DFT-LDA gives the tetragonal LaAlGe(110) surface [I41md, #109] (6.2 Å film) an average DOS within approximately ±0.2 eV of the Fermi level of 0.427 states/eV per atom.
DFT (PBE) predicts that RuCoAl2 [P21] (remark: doubtful: it includes the strain energy of another functional's geometry) has a formation energy per atom of -0.4 eV per atom.
DFT (PBE) gives the (001) surface of FeB [Cmcm] (8.9 Å film) an average DOS within approximately ±0.2 eV of the Fermi level of 0.775 states/eV per atom, a DOS spin polarization near EF of -56.44 % and a largest single-site spin moment (m_max) of 1.663 μB.
SevenNet-0 (machine-learned potential) gives monoclinic GeTiN2O [P21, #4] a modulus of rigidity (Hill average) of 35.58 GPa, an aggregate Young's modulus Y (VRH) of 92.97 GPa and a maximum phonon frequency at Γ (simulation cell) of 822.8 1/cm.
optB88-vdW predicts that a bromine dopant on a tellurium site (Br(Te)) (site 2 of 4) in trigonal TaW3Se4Te4 [P3m1, #156] (1 in 12) (remark: doubtful: it includes the strain energy of another functional's geometry) has a substitution energy E_sub of 0.4 eV.
DFT (PBE) gives InGaAs2 [R3m] an a-axis length of 4.221 Å, a unit cell dimension c of 41.46 Å, a theoretical density of 5.207 g/cm3, an average nearest-neighbor distance of 2.550 Å and a minimum interatomic distance of 2.485 Å.
DFT (PBEsol) gives the (010) surface of Ba2Bi2O2Se3 [C2/m] (6.2 Å film) a vacuum work function of 3.9 eV.
optB86b-vdW predicts that the trigonal Ga2AsSb(11-20) surface [P3m1, #156] (8.4 Å film) (remark: doubtful: it includes the strain energy of another functional's geometry) has a surface energy σ of 0.5 J/m².
DFT (PBE) predicts that a manganese dopant on a copper site (Mn(Cu)) in chalcopyrite CuInS2 [I-42d, #122] (1 in 8) (remark: doubtful: the moment doesn't fit the electron count, so bands are partly filled on this k-mesh) has a calculated electronic gap between occupied and empty levels of 0.000 eV.
rigid-ion Morse (force field) gives monoclinic Mg2ZnO3 [P21/m, #11] an average volume per atom of 9 A^3/atom.
PET-OMat-S (machine-learned potential) predicts that a neutral missing titanium atom (V(Ti)) in tetragonal Ta2TiC3 [I4/mmm, #139] (30-atom cell, from the pure elements) has a defect formation energy of 5.2 eV.
PBE+D3 predicts that Sr2Cu6P5 [Fmmm] has an average DOS within approximately ±0.4 eV of the Fermi level of 0.210 states/eV per atom.
DFT (PBE) gives monoclinic MgSb2O6 [C2/m, #12] (remark: doubtful) an orientationally averaged effective hole mass (harmonic average) of 0.895 m0.
DFT (PBEsol) gives monoclinic Ta5Nb3C2N2 [Pm, #6] an average volume per atom of 13 A^3/atom.
DFT (r2SCAN) predicts that SrCo2As2 [I4/mmm] (remark: doubtful: it includes the strain energy of another functional's geometry) has a formation energy per atom of -0.6 eV per atom.
DFT-LDA gives the orthorhombic WAl2(100) surface [Cmmm, #65] (3.7 Å film) a calculated electronic band gap of 0.0 eV.
DFT (PBEsol) predicts that a neutral missing sodium atom (V(Na)) (6-fold site) in hexagonal Na2Sr2CS [P-6, #174] (36-atom cell, from the pure elements) (remark: doubtful) has a defect formation energy of 0.0 eV.
DFT (PBE) gives a neutral fluorine interstitial (F(i)) in cotunnite-type CaH2 [Pnma, #62] (24-atom cell, Ca-rich) a defect formation energy of -3.1 eV.
DFT (PBEsol) predicts that the (001) surface of ZnSnO3 [C2/m] (22.6 Å film) has a VBM depth below vacuum of 7.8 eV.
hybrid DFT (HSE06) predicts that rhombohedral CdHgSSe [R3m, #160] has a calculated electronic band gap of 0.8 eV.
PBE+D3(BJ) predicts that a free-standing 2D crystal of 6H-PbI2 [P3m1, #156] (2 layers) has a cleavage energy of 0.2 J/m².
SevenNet-l3i5 (machine-learned potential) gives CdSnHg2TeS3 [I4/mmm] a formation energy per atom of -0.2 eV per atom.
DFT (r2SCAN) gives a bismuth dopant on a sulfur site (Bi(S)) (next to 1 Ta and 2 W) in orthorhombic TaNbW2S8 [Pmm2, #25] (6.25% Bi) an average DOS within approximately ±0.4 eV of the Fermi level of 0.355 states/eV per atom.
DFT (PBEsol) gives monoclinic Ga3AlAs4 [Cm, #8] an a-axis length of 13.20 Å, a lattice parameter b of 8.030 Å and a unit cell dimension c of 9.578 Å.